Calculated properties

β-digallium triselenide (space group Cc, monoclinic), mercury incorporated on the gallium sublattice (site 2 of 2), 1-in-20 replacement
functional: PBEsol+D3
remark: doubtful: it includes the strain energy of another functional's geometry
substitution energy: 1.39 eV

monoclinic GaAgSTe (space group Cc, monoclinic), germanium incorporated on the gallium sublattice, 1-in-8 replacement
functional: r²SCAN+SOC
remark: doubtful: it includes the strain energy of another functional's geometry
substitution energy: 1.85 eV

monoclinic Zr₅HfP₆ (space group C2/m, monoclinic), tantalum incorporated on the zirconium sublattice (site 3 of 3), 1-in-15 replacement
functional: vdW-DF2
remark: doubtful: it includes the strain energy of another functional's geometry
substitution energy: 2.08 eV

wurtzite-stannite Cu₂MgSiS₄, chromium incorporated on the silicon sublattice, 1-in-4 replacement
functional: DFT (r2SCAN)
substitution energy: 0.55 eV

orthorhombic Cu₂RbI₃ (space group Pnma, orthorhombic), cesium incorporated on the rubidium sublattice, 1-in-8 replacement
functional: hybrid DFT (HSE06)
remark: doubtful: it includes the strain energy of another functional's geometry
substitution energy: -0.16 eV

orthorhombic ZnFr₂Se₂ (space group Ibam, orthorhombic), mercury incorporated on the zinc sublattice, 1-in-6 replacement
functional: PET-MAD-S 1.6 (machine-learned potential)
substitution energy: 1.12 eV

magnesium metasilicate post-perovskite, hafnium incorporated on the magnesium sublattice, 1-in-12 replacement
functional: hybrid DFT (HSE06)
remark: doubtful: two programs disagree under PBEsol
substitution energy: 4.03 eV

cubic Ag₇Ni (space group Fm-3m, cubic), cadmium incorporated on the silver sublattice (next to 12 Ag), 1-in-28 replacement
functional: PET-OMAD-S (machine-learned potential)
substitution energy: -0.20 eV

tetragonal AgZr₂Se₄ (space group I4₁/amd, tetragonal), lithium incorporated on the silver sublattice, 1-in-4 replacement
functional: DFT (r2SCAN)
substitution energy: -2.07 eV

orthorhombic TaCa₂Na₃O₆ (space group Fddd, orthorhombic), chlorine incorporated on the oxygen sublattice (site 1 of 2), 1-in-12 replacement
functional: DFT (LDA)
remark: doubtful: it includes the strain energy of another functional's geometry
substitution energy: 4.33 eV

monoclinic AlIn₂As₃ (space group Cm, monoclinic), mercury incorporated on the aluminum sublattice, 1-in-5 replacement
functional: PET-OMat-S (machine-learned potential)
substitution energy: 1.55 eV

orthorhombic perovskite scandium aluminate, cobalt incorporated on the scandium sublattice, 1-in-8 replacement
functional: DFT (r2SCAN)
substitution energy: 7.49 eV

LuHCl, O substituting for H in a sheet, 1 in 8
functional: DFT-PBEsol
remark: doubtful
substitution energy: -4.69 eV

tetragonal Ge₃Si₂ (space group I-4m2, tetragonal), tin incorporated on the silicon sublattice (site 1 of 2), 1-in-20 replacement
functional: MACE-MPA-0 (machine-learned potential)
substitution energy: 0.33 eV

full-Heusler AlFeCo₂, antimony incorporated on the iron sublattice, 1-in-8 replacement
functional: r²SCAN+rVV10
substitution energy: 1.32 eV

trigonal Cd₃Mg₃S₄Te₂ (space group P3m1, trigonal), bromine incorporated on the tellurium sublattice (next to 3 Cd and 1 Mg), 1-in-8 replacement
functional: SevenNet-0 (machine-learned potential)
substitution energy: -1.09 eV